First-principles data

monoclinic GaAl7P2As6 [Pm, #6] by DFT (r2SCAN) → computed min. direct gap 1.776 eV
trigonal TiTaMn4 [P-3m1, #164] by DFT-PBEsol → formation energy from the elements -0.30 eV per atom
C5H3BrOS [P21/c] by SevenNet-l3i5+D3(BJ) (machine-learned potential) → formation energy from the elements -0.11 eV per atom
Sr3Ti2O7 [Imm2], on the lattice of Ca3Ti2O7 by DFT-PBEsol → average nearest-neighbor distance ⟨dNN⟩ 2.040 angstrom, average Sr-site bond length (first coordination sphere) 2.548 angstrom
triclinic CuFeBr2I2 [P1, #1], under biaxial strain of +2% in the (001) plane, other dimensions fixed by MACE-MPA-0 (machine-learned potential) → elastic strain energy 0.974 meV atom⁻¹, average of the two in-plane principal stresses (tension taken as positive) 0.204 GPa
tetragonal Ni8Zn [I4/mmm, #139], uniaxial [110] strain of +2% by PBEsol+DMFT → largest persistent d-electron local moment in the paramagnet 0.279 μ_B, max. instantaneous d moment 1.024 μ_B, ratio of the quasiparticle effective mass to the band mass 2.159
tetragonal HfPd2In [P4/mmm, #123], biaxially strained by +1.6% in the (001) plane by hybrid DFT (HSE06) → density of states within about 0.2 eV of the Fermi energy 0.374 states/eV per atom, average Fermi velocity 5.051 10⁵ m/s, elastic strain energy 5.903 meV atom⁻¹, average of the two in-plane principal stresses (tension taken as positive) 3.144 GPa
tetragonal ScRu2Sb2 [I4/mmm, #139] by PET-MAD-S 1.6 (machine-learned potential) → formation energy from the elements -0.25 eV per atom
WC-type niobium mononitride [P-6m2, #187] by HSE12 → computed energy gap 0.00 eV [measured: NbN (δ, cubic, Fm-3m): band gap = 0 eV (a metal, no gap)]
hexagonal LuAgO2 [P63/mmc, #194] by DFT-PBEsol → V/N 15.4 Å3/atom
rhombohedral GaIn3AlN5 [R3m, #160], ε = -2.25% along [11-20], all other strain components zero by hybrid DFT (HSE06) → computed min. direct gap 1.123 eV, elastic strain energy 6.062 meV atom⁻¹, uniaxial normal stress (compression negative) -6.449 GPa
monoclinic IrHgSe4 [P2/m, #10] by DFT-PBEsol → minimum optical phonon frequency ω_min at the Γ point (imaginary modes negative) 49.34 cm⁻¹